Computed values

Q: What does HSE06 on r2SCAN geometries give for an O atom (bonded to 2 Ga and 1 Zn; 3.23 Å from the defect) at interstitial H (charge -1; as H on metal; nearest metals Ga at 1.6 Å, Zn at 2.3 Å, Zn at 2.5 Å, In at 3.1 Å and Ga at 3.1 Å) in amorphous InGaZnO4 (cooled at 270 K/ps) (remark: such values missed their lab check; a learned potential made the glass; usually not the lowest form at this charge)?
A: The electric quadrupole coupling constant C_Q of the O-17 nucleus is 5.72 MHz.